DFT results

At the r²SCAN+D3(BJ)-ATM level, CaAg2SiSTe3 in Cm, monoclinic shows a cell volume per atom of 28.7 Å^3/atom.
At the r2SCAN level, Sr2PdPtGe6 in Amm2, orthorhombic shows a near-Fermi-level density of states (DOS, window half-width ≈ 0.4 eV) of 0.320 states/eV per atom, an isotropic shear modulus μ (Hill approximation) of 35.29 GPa, an isotropic Young's modulus in the Voigt–Reuss–Hill (VRH) scheme of 92.83 GPa, a max. Γ phonon freq. (computed cell) of 233.6 cm-1, a mixing energy relative to SrPdGe3 and SrPtGe3 in the I4mm structure of 1.443 meV atom⁻¹ and a VRH Poisson's ratio of 0.315.